Task: estimate the r²SCAN result for the bound H–vacancy pair, with the vacancy on the N site, in tantalum nitride (Ta₂N) (P3̄1m) (lowest in energy of the symmetry-distinct N sites, H–Ta coordination number 6) (remark: rough, from a coarse k-mesh).
Answer: defect relaxation volume -1.3 Å³

Q: What does DD-r²SCAN give for a defect pair of Si-site As and the O self-interstitial in α-quartz SiO₂ (global-minimum configuration found for each charge state) (remark: not checked against measurements)?
A: The defect relaxation volume for q = 0 is 14.4 Å³.

Q: What does GGA-PBEsol give for a defect pair of O-site F and an O monovacancy in m-HfO₂ (at the lowest point of the migration energy curve) (remark: a rival form or path lies close; not checked against measurements)?
A: The ΔV_rel (q = +1, EF = EV) is -2.9 Å³ and the relaxation volume for q = +1, EF at the CBM is -1.4 Å³.

Q: What does r²SCAN give for Br on Mo's site in Mo (Im-3m)?
A: The relaxation volume in a 216-site supercell is 1.6 Å³, the separation between the defect atom and its nearest Mo neighbour is 2.75 Å and the Bader charge on the Br point-defect atom is -0.71 e.

Q: What does HSE give for a defect pair of a substitutional Ga atom and a Na interstitial defect in diamond cubic Si (global-minimum configuration found for each charge state)?
A: The defect relaxation volume for q = 0 is 17.2 Å³, the slope of the defect formation energy versus biaxial strain in the (001) plane (tensile positive) for charge state 0 is -132 meV/%, the strain derivative of the defect formation energy for uniaxial stress along [110] (tensile strain positive), charge state 0, minimum over defect orientations is -64 meV/% and the maximum ∂E_form/∂ε over orientations, uniaxial tension along [110] with lateral relaxation, charge state 0 is -60 meV/%.

Q: What does r²SCAN give for a Zr-on-Al antisite defect in Al-Zr compound Al₃Zr (I4/mmm) (Al sublattice 4d, Strukturbericht D0_23)?
A: The relaxation volume in a 200-site supercell is 11.4 Å³, the separation between the defect atom and its nearest Al neighbour is 2.90 Å and the Bader charge on the Zr point-defect atom is 0.84 e.

Task: estimate the DD-r²SCAN result for a defect pair of As-site N and an As monovacancy in cubic GaAs (global-minimum configuration found for each charge state).
Answer: ΔV_rel (q = +1, EF = EV) -35.2 Å³, relaxation volume for q = +1, EF at the CBM -17.1 Å³, min. slope of formation energy vs. (001) biaxial tensile strain across orientational variants of the defect, q = +1, EF = VBM 112 meV/%, (dE_f/dε_∥)_max over orientations, (001) biaxial strain, tension positive, q = +1, EF = E_VBM 264 meV/%, strain derivative of the defect formation energy for uniaxial stress along [110] (tensile strain positive), charge state +1, EF at the VBM, minimum over defect orientations 27 meV/% and strain coefficient of the formation energy (tension positive) for uniaxial loading along [110] with free lateral relaxation, most positive over orientations, charge +1, Fermi level at EV 190 meV/%

Q: What does r²SCAN give for a F interstitial defect in Ni-Al compound Ni₂Al₃ (P3̄m1)?
A: The relaxation volume in a 180-site supercell is 6.8 Å³, the separation between the defect atom and its nearest Al neighbour is 1.90 Å and the Bader charge on the F point-defect atom is -1.01 e.

Q: What does DD-r²SCAN give for Be on Al's site in wurtzite AlN (P63mc) (in its lowest form at each charge) (remark: not checked against measurements)?
A: The ΔV_rel (q = -1, EF = EV) is -3.8 Å³, the relaxation volume for q = -1, EF at the CBM is -10.8 Å³, the slope of defect formation energy vs. (001) biaxial tensile strain, charge state -1, Fermi level at VBM is -29 meV/% and the formation energy change per unit tensile strain under [100] uniaxial stress, q = -1, EF at the valence band maximum is -10 meV/%.

Task: estimate the r²SCAN result for La-site Co in A-La₂O₃ (global-minimum configuration found for each charge state) (remark: not checked against measurements).
Answer: ΔV_rel (q = -1, EF = EV) -3.1 Å³ and relaxation volume for q = -1, EF at the CBM -3.4 Å³

Task: estimate the r²SCAN result for a N interstitial defect in Rh (Fm3̄m).
Answer: relaxation volume in a 216-site supercell 9.1 Å³, separation between the defect atom and its nearest Rh neighbour 2.00 Å and Bader charge on the N point-defect atom -0.91 e

Q: What does DD-r²SCAN give for a defect pair of an O monovacancy and a H interstitial defect in α-quartz GeO₂ (P3₁21) (global-minimum configuration found for each charge state) (remark: not checked against measurements)?
A: The ΔV_rel (q = +1, EF = EV) is -10.4 Å³, the relaxation volume for q = +1, EF at the CBM is -2.8 Å³, the slope of defect formation energy vs. (001) biaxial tensile strain, charge state +1, Fermi level at VBM is 38 meV/%, the strain derivative of the defect formation energy for uniaxial stress along [100] (tensile strain positive), charge state +1, EF at the VBM, minimum over defect orientations is -2 meV/% and the strain coefficient of the formation energy (tension positive) for uniaxial loading along [100] with free lateral relaxation, most positive over orientations, charge +1, Fermi level at EV is 26 meV/%.

Q: What does DD-r²SCAN give for a defect pair of O-site N and an Al monovacancy in theta-Al₂O₃ (global-minimum configuration found for each charge state) (remark: not checked against measurements)?
A: The defect relaxation volume for q = 0 is 2.5 Å³.

Q: What does r²SCAN give for Mo-site Ge in C11b MoSi₂ (remark: not checked against measurements)?
A: The defect relaxation volume is 8.0 Å³, the rate of change of formation energy with (001) in-plane biaxial tensile strain is -261 meV/% and the strain derivative of the defect formation energy under uniaxial tension along [100] is -99 meV/%.

Q: What does HSE give for a defect pair of a F interstitial defect and an O interstitial defect in 4H-SiC (global-minimum configuration found for each charge state) (remark: not checked against measurements)?
A: The ΔV_rel (q = -1, EF = EV) is 16.3 Å³, the relaxation volume for q = -1, EF at the CBM is 15.9 Å³, the slope of defect formation energy vs. (001) biaxial tensile strain, charge state -1, Fermi level at VBM is -167 meV/%, the strain derivative of the defect formation energy for uniaxial stress along [100] (tensile strain positive), charge state -1, EF at the VBM, minimum over defect orientations is -81 meV/% and the strain coefficient of the formation energy (tension positive) for uniaxial loading along [100] with free lateral relaxation, most positive over orientations, charge -1, Fermi level at EV is -35 meV/%.

Task: estimate the r²SCAN result for Rh on Au's site in Au (Fm-3m) (remark: the same calculation in PBEsol missed its lab check).
Answer: defect relaxation volume -3.8 Å³, rate of change of formation energy with (111) in-plane biaxial tensile strain 20 meV/% and strain derivative of the defect formation energy under uniaxial tension along [100] 2 meV/%